## bare Al(111) slab, surface Al atom (bonded to 7 Al, and to 2 O of the adsorbate; 0.2 Å above the adsorbate-free surface's top heavy atom) beside reacted RuO4 (split into O3Ru (on Al) and O (on Al)), coverage = 0.91/nm2
r²SCAN+rVV10 results
remark: other products may be lower
shortest bond length Al-Al: 2.74 Å
longest bond length Al-Al: 2.99 Å
shortest bond length Al-O (to the adsorbate): 1.82 Å
longest bond length Al-O (to the adsorbate): 1.83 Å